Computed values

KAlH4P4O14 (space group P-1), electrons / HSE06 with spin–orbit coupling / maximum power factor per unit relaxation time (PF/τ) at 300 K: 3.0 ×10¹⁰ W/(m K² s) / maximum power factor per unit relaxation time (PF/τ) at 600 K: 8.4 ×10¹⁰ W/(m K² s) / maximum power factor per unit relaxation time (PF/τ) at 900 K: 15 ×10¹⁰ W/(m K² s)
wurtzite MgTe, CB electrons / r2SCAN with spin–orbit coupling / maximum power factor per unit relaxation time (PF/τ) at 300 K: 19 ×10¹⁰ W/(m K² s) / maximum power factor per unit relaxation time (PF/τ) at 600 K: 68 ×10¹⁰ W/(m K² s) / maximum power factor per unit relaxation time (PF/τ) at 900 K: 120 ×10¹⁰ W/(m K² s)
AgRbF3 (space group #140), CB electrons / HSE06 with spin–orbit coupling / maximum power factor per unit relaxation time (PF/τ) at 300 K: 1.0 ×10¹⁰ W/(m K² s) / maximum power factor per unit relaxation time (PF/τ) at 600 K: 1.4 ×10¹⁰ W/(m K² s) / maximum power factor per unit relaxation time (PF/τ) at 900 K: 0.48 ×10¹⁰ W/(m K² s)
Sn3PbTe4 (space group #65), CB electrons / HSE06 with spin–orbit coupling / (S²σ/τ)_max at T = 300 K subject to abs(S) ≥ 100 μV/K: 2.4 ×10¹⁰ W/(m K² s) / (S²σ/τ)_max at T = 600 K subject to abs(S) ≥ 100 μV/K: 48 ×10¹⁰ W/(m K² s)
AgBiTe2 (space group R-3m), electrons / HSE06 with spin–orbit coupling / maximum power factor per unit relaxation time (PF/τ) at 300 K: 21 ×10¹⁰ W/(m K² s) / maximum power factor per unit relaxation time (PF/τ) at 600 K: 66 ×10¹⁰ W/(m K² s) / maximum power factor per unit relaxation time (PF/τ) at 900 K: 120 ×10¹⁰ W/(m K² s)
Ni3Hf (space group #166), hole transport / HSE06 with spin–orbit coupling / maximum power factor per unit relaxation time (PF/τ) at 600 K: 1.0 ×10¹⁰ W/(m K² s) / maximum power factor per unit relaxation time (PF/τ) at 900 K: 5.4 ×10¹⁰ W/(m K² s)
SnZnCu2TeSe3 (space group #8), CB electrons / r2SCAN with spin–orbit coupling (remark: The undoped crystal's own electrons and holes change the coefficient by 10 μV/K or more up to 10¹⁹ per cm³ at 300 K, up to 10¹⁹ at 600 K and up to 10²⁰ at 900 K, and the second set's often at heavier doping and lower temperature too. Those values hang on the overlap, and on giving electrons and holes the same relaxation time. r2SCAN can close a real gap. HSE06 gives these bands a gap of 0.48 eV) / maximum power factor per unit relaxation time (PF/τ) at 300 K: 3.1 ×10¹⁰ W/(m K² s) / maximum power factor per unit relaxation time (PF/τ) at 600 K: 11 ×10¹⁰ W/(m K² s) / maximum power factor per unit relaxation time (PF/τ) at 900 K: 20 ×10¹⁰ W/(m K² s)
h-BN-type MgO, hole transport / HSE06 with spin–orbit coupling / maximum power factor per unit relaxation time (PF/τ) at 300 K: 5.0 ×10¹⁰ W/(m K² s) / maximum power factor per unit relaxation time (PF/τ) at 600 K: 19 ×10¹⁰ W/(m K² s) / maximum power factor per unit relaxation time (PF/τ) at 900 K: 49 ×10¹⁰ W/(m K² s)
C6H6N4O3Pb (space group #2), CB electrons / HSE06 with spin–orbit coupling (remark: The electrons are so heavy that they may hop rather than move in bands, which the calculation assumes) / maximum power factor per unit relaxation time (PF/τ) at 300 K: 7.0 ×10¹⁰ W/(m K² s) / maximum power factor per unit relaxation time (PF/τ) at 600 K: 7.0 ×10¹⁰ W/(m K² s) / maximum power factor per unit relaxation time (PF/τ) at 900 K: 5.9 ×10¹⁰ W/(m K² s)
WTa12O33 (space group #5), CB electrons / HSE06 with spin–orbit coupling / maximum power factor per unit relaxation time (PF/τ) at 300 K: 4.0 ×10¹⁰ W/(m K² s) / maximum power factor per unit relaxation time (PF/τ) at 600 K: 7.8 ×10¹⁰ W/(m K² s) / maximum power factor per unit relaxation time (PF/τ) at 900 K: 11 ×10¹⁰ W/(m K² s)
CrP2 (space group C2/m), holes / HSE06 with spin–orbit coupling / maximum power factor per unit relaxation time (PF/τ) at 300 K: 2.0 ×10¹⁰ W/(m K² s) / maximum power factor per unit relaxation time (PF/τ) at 600 K: 5.6 ×10¹⁰ W/(m K² s) / maximum power factor per unit relaxation time (PF/τ) at 900 K: 8.6 ×10¹⁰ W/(m K² s)
La2Ti2O5Se2 (space group C2/m), holes / r2SCAN with spin–orbit coupling (remark: The undoped crystal's own electrons and holes change the coefficient by 10 μV/K or more up to 10¹⁸ per cm³ at 900 K, and the second set's often at heavier doping and lower temperature too. Those values hang on the gap, and on giving electrons and holes the same relaxation time. r2SCAN usually makes a gap too narrow. HSE06 gives these bands a gap of 1.50 eV) / (S²σ/τ)_max at T = 900 K subject to abs(S) ≥ 100 μV/K: 15 ×10¹⁰ W/(m K² s)
MgZnS2 (space group Pmn21), holes / HSE06 with spin–orbit coupling / maximum power factor per unit relaxation time (PF/τ) at 300 K: 12 ×10¹⁰ W/(m K² s) / maximum power factor per unit relaxation time (PF/τ) at 600 K: 34 ×10¹⁰ W/(m K² s) / maximum power factor per unit relaxation time (PF/τ) at 900 K: 54 ×10¹⁰ W/(m K² s)
Bi(SeO3)Cl (space group P212121), holes / r2SCAN with spin–orbit coupling (remark: The holes are so heavy that they may hop rather than move in bands, which the calculation assumes) / maximum power factor per unit relaxation time (PF/τ) at 300 K: 7.4 ×10¹⁰ W/(m K² s) / maximum power factor per unit relaxation time (PF/τ) at 600 K: 8.6 ×10¹⁰ W/(m K² s) / maximum power factor per unit relaxation time (PF/τ) at 900 K: 8.9 ×10¹⁰ W/(m K² s)
stillwellite-type BaBPO5, CB electrons / r2SCAN with spin–orbit coupling / maximum power factor per unit relaxation time (PF/τ) at 300 K: 2.9 ×10¹⁰ W/(m K² s) / maximum power factor per unit relaxation time (PF/τ) at 600 K: 7.9 ×10¹⁰ W/(m K² s) / maximum power factor per unit relaxation time (PF/τ) at 900 K: 13 ×10¹⁰ W/(m K² s)
PrCsS2 (space group #166), CB electrons / r2SCAN with spin–orbit coupling / maximum power factor per unit relaxation time (PF/τ) at 300 K: 11 ×10¹⁰ W/(m K² s) / maximum power factor per unit relaxation time (PF/τ) at 600 K: 31 ×10¹⁰ W/(m K² s) / maximum power factor per unit relaxation time (PF/τ) at 900 K: 55 ×10¹⁰ W/(m K² s)